DFT results

| Compound | Symmetry | System | Functional | Remark | Result |
|---|---|---|---|---|---|
| PdAu2SiSe4 | #72 | temperature: 900, bands: hse06, carriers: holes, doping: 19 | r2SCAN's bands fitted to HSE06's (with spin-orbit coupling) | - | energy gap E_g of the band structure used, at the HSE06+SOC level 1.36 eV |
| Se2S | #5 | - | derived from AMSET without the carriers' screening of phonons (r2SCAN's bands fitted to HSE06's, with spin-orbit coupling), and from the phonons' Boltzmann equation (r2SCAN+rVV10) | - | peak n-type ZT at 900 K with the lattice thermal conductivity scaled from 300 K 0.85 |
| CuNOF4 | #12 | - | HSE06 | - | calculated minimum direct band gap 3.59 eV |
| Ca11Fe2N10 | #8 | - | r2SCAN | - | mass density 2.87 g/cm³; energy above the lowest-energy combination of other phases 39 meV atom⁻¹; E_coh per atom 4.38 eV/atom |
| TiWC2 | #166 | - | r2SCAN | - | √⟨v_F²⟩ 6.65 10⁵ m/s; Drude plasma frequency for E ∥ a 6.01 eV; Drude plasma frequency for E ∥ b 6.01 eV; ω_p,c 4.96 eV |
| ZnSi7P2 | #119 | - | an optimally tuned hybrid (PBE-based) | - | tuned short-range Fock exchange fraction α 23.3 %; spread of the Wannier function used for tuning 2.01 Å² |
| Al15Si4 | #220 | - | r2SCAN | - | mean atomic volume 15.6 Å^3/atom |
| NaSrTaWO6 | P4mm | - | r2SCAN | - | total magnetic moment per atom 0.00 μB per atom |
| CsFeF6 | #148 | gap: HSE06 | Meep, on r2SCAN+U with the gap of HSE06 | - | mask-induced best-focus difference between two pitches 9.7 nm; dense-line contrast of the mask 100 % |
| SrZn2N2 | #164 | - | r2SCAN with the gap of HSE06, with independent particles | - | film extinction coefficient at 193 nm 1.27; n_film(193 nm) 1.99 |
| alpha-LiMgP | - | - | r2SCAN+rVV10 | - | ΔH_f -0.89 eV/atom |
| CsYHf2O6 | P-31m | - | r2SCAN0 | without LO-TO splitting | highest Γ-point phonon frequency 645 cm-1 |
| Hg2In3 | #220 | - | a learned potential, on a structure that the potential relaxed and DFT didn't | - | MLIP-relaxed volume (no DFT relaxation) 26.47 Å^3/atom; formation energy from a machine-learning potential on its own relaxed structure without DFT relaxation 0.051 eV/atom; MLIP energy above competing phases (MLIP-relaxed structure, no DFT relaxation) 86 meV atom⁻¹ |
| Nd(NO3)(OH)2 | #2 | - | r2SCAN+rVV10 | - | mean atomic volume 10.5 Å^3/atom |
| cubic boron monophosphide | - | (331) facet | r2SCAN | may be polar | E_surf 2.42 J/m^2 |
| calcium scandium oxide (CaSc2O4) | #62 | - | DD-r2SCANH | - | excess of the smallest direct bandgap over the fundamental bandgap at the DD-r2SCANH level 0.00 eV |